Simulation summary

ordered Hg0.5Cd0.5Te [F-43m] was studied in PBEsol (remark: doubtful: it includes the strain energy of another functional's geometry), where its energy relative to the P-4m2 order equals -1.098 meV/atom. Within r2SCAN, ordered AlSb0.5As0.5 [F-43m] (remark: doubtful: it includes the strain energy of another functional's geometry) is found to have an energy relative to the P-4m2 order of 7.331 meV/atom. Within PBEsol, ordered Al0.5Ga0.5As [F-43m] is found to have an energy relative to the P-4m2 order of -1.000 meV/atom. ordered Cd0.5Zn0.5S [F-43m] was studied in MACE-MPA-0 (machine-learned potential), where its energy relative to the P-4m2 order equals 15.35 meV/atom.